BiAsO [P21/m] was studied in r2SCAN, where its shear modulus equals 21 GPa and its Young's modulus equals 55 GPa.
Within PBEsol, ZnSc8Hf6N15 (zinc scandium hafnium nitride) [C2/m] is found to have a shear modulus of 170 GPa and a Young's modulus of 412 GPa.
Within r2SCAN, CsSr2LaNi8P8 [P4mm] is found to have a shear modulus of 39 GPa and a Young's modulus of 100 GPa.
β-TeO3 was studied in r2SCAN, where its shear modulus equals 116 GPa and its Young's modulus equals 259 GPa.
pyrite PtP2 (spin-restricted) was studied in r2SCAN, where its shear modulus equals 133 GPa and its Young's modulus equals 324 GPa.
Within r2SCAN+rVV10, Ge2Te3 [P-31m] is found to have a shear modulus of 10 GPa and a Young's modulus of 24 GPa.
Within r2SCAN, Mg4SnAs2Se3 [I-4m2] is found to have a shear modulus of 21 GPa and a Young's modulus of 55 GPa.
MgTi3O (magnesium titanium oxide) [P4/mmm] was studied in r2SCAN, where its shear modulus equals 54 GPa and its Young's modulus equals 140 GPa.
Mn3CoB4 [Cmc21] was studied in r2SCAN, where its shear modulus equals 171 GPa and its Young's modulus equals 413 GPa.
Within r2SCAN, CsCl-type TaW is found to have a shear modulus of 72 GPa and a Young's modulus of 197 GPa.
Within r2SCAN, ordered Sn3Sb0.5As3.5 [R-3] is found to have a shear modulus of 41 GPa and a Young's modulus of 104 GPa.
Within PBEsol, ScBr3 (scandium bromide) [R-3c] is found to have a shear modulus of 19 GPa and a Young's modulus of 44 GPa.
Within r2SCAN+rVV10, ordered Cs0.5K0.5I [Fd-3m] is found to have a shear modulus of 6 GPa and a Young's modulus of 15 GPa.
Within r2SCAN, SrSb4Te6I2 [C2221] is found to have a shear modulus of 9 GPa and a Young's modulus of 22 GPa.
ordered Ba1.5Sr0.5ScTaO6 [P42/mcm] was studied in r2SCAN, where its shear modulus equals 102 GPa and its Young's modulus equals 254 GPa.
Ba2PrAsS2 [I4/mmm] was studied in r2SCAN+rVV10, where its shear modulus equals 32 GPa and its Young's modulus equals 80 GPa.
GeOsS [Pmn21] was studied in r2SCAN+rVV10, where its shear modulus equals 128 GPa and its Young's modulus equals 309 GPa.
RhTa5O14 [P-1] was studied in r2SCAN+rVV10, where its shear modulus equals 86 GPa and its Young's modulus equals 220 GPa.
Within r2SCAN, BaMg2Te3 (barium magnesium telluride) [Cmcm] is found to have a shear modulus of 15.4 GPa and a Young's modulus of 39.7 GPa.
Within r2SCAN, intermetallic Ta7Fe17Ga8 [I4mm] is found to have a shear modulus of 95 GPa and a Young's modulus of 239 GPa.
LuCu6Ta7O22 (lutetium copper tantalum oxide) [C2] was studied in r2SCAN+U, where its shear modulus equals 49 GPa and its Young's modulus equals 137 GPa.
Within r2SCAN, intermetallic Zr2ZnIn3 [Cmmm] is found to have a shear modulus of 56 GPa and a Young's modulus of 141 GPa.
ZrCoAs (zirconium cobalt arsenide) [F-43m] was studied in r2SCAN, where its shear modulus equals 90 GPa and its Young's modulus equals 228 GPa.
Within r2SCAN, intermetallic MgTiNi2Bi2 [I-42d] is found to have a shear modulus of 56 GPa and a Young's modulus of 142 GPa.
Zn2AuGaTe4 (zinc gold gallium telluride) [I-42m] was studied in r2SCAN, where its shear modulus equals 23 GPa and its Young's modulus equals 61 GPa.
ordered K0.5Na0.5NbSe2 [P-3m1] was studied in r2SCAN+rVV10, where its shear modulus equals 43 GPa and its Young's modulus equals 107 GPa.
Within r2SCAN+rVV10, Ga3Te2Se [Cmcm] is found to have a shear modulus of 17 GPa and a Young's modulus of 43 GPa.
Within r2SCAN, RuOs2B6 (ruthenium osmium boride) [Pmmn] is found to have a shear modulus of 184 GPa and a Young's modulus of 462 GPa.
BaMgAs2 (barium magnesium arsenide) [Imm2] was studied in r2SCAN, where its shear modulus equals 29 GPa and its Young's modulus equals 71 GPa.
Within r2SCAN+U, K2Cu3(SeO3)4 [P-1] is found to have a shear modulus of 28 GPa and a Young's modulus of 71 GPa.
Within r2SCAN, MgBeSiS4 [I-4] is found to have a shear modulus of 26 GPa and a Young's modulus of 68 GPa.
Zr3ON3 [I-43m] was studied in r2SCAN, where its shear modulus equals 93 GPa and its Young's modulus equals 231 GPa.